NdCuW2O8 [P-1, no. 2], mobile electrons by HSE → Seebeck coefficient at 300 K (doping 1e+18 per cm³) -600 μV/K, Seebeck coefficient at 300 K (doping 1e+19 per cm³) -402 μV/K, Seebeck coefficient at 300 K (doping 1e+20 per cm³) -209 μV/K, Seebeck coefficient at 300 K (doping 1e+21 per cm³) -62 μV/K
cubic lanthanum aluminium oxide [Pm-3m, no. 221], mobile electrons by HSE06 + SOC → Seebeck coefficient at 300 K (doping 1e+18 per cm³) -453 μV/K, Seebeck coefficient at 300 K (doping 1e+19 per cm³) -259 μV/K, Seebeck coefficient at 300 K (doping 1e+20 per cm³) -96 μV/K, Seebeck coefficient at 300 K (doping 1e+21 per cm³) -23 μV/K
glauberite (sodium calcium sulfate), free holes by r2SCAN + SOC (remark: The holes are so heavy that they may hop rather than move in bands, which the calculation assumes) → Seebeck coefficient at 300 K (doping 1e+18 per cm³) 760 μV/K, Seebeck coefficient at 300 K (doping 1e+19 per cm³) 561 μV/K, Seebeck coefficient at 300 K (doping 1e+20 per cm³) 363 μV/K, Seebeck coefficient at 300 K (doping 1e+21 per cm³) 166 μV/K
MgIn2SnAs4 [I-42m, no. 121], free holes by HSE06 + SOC → Seebeck coefficient at 300 K (doping 1e+18 per cm³) 463 μV/K, Seebeck coefficient at 300 K (doping 1e+19 per cm³) 270 μV/K, Seebeck coefficient at 300 K (doping 1e+20 per cm³) 111 μV/K, Seebeck coefficient at 300 K (doping 1e+21 per cm³) 41 μV/K